First-principles data

Task: estimate the r2SCAN+rVV10 result for tetragonal (P42/nmc) Hf0.75Zr0.25O2 with Si on 6.25% of the cation sites (stress-free, one quasi-random Hf23Zr7Si2O64 cell) (remark: the tetragonal cell is distorted, and is tetragonal only on average).
Answer: effective coordination number of Si 4.0, mean bond length of Si 1.673 Å, effective coordination number of Hf 6.4, mean bond length of Hf 2.123 Å, effective coordination number of Zr 6.6 and mean bond length of Zr 2.138 Å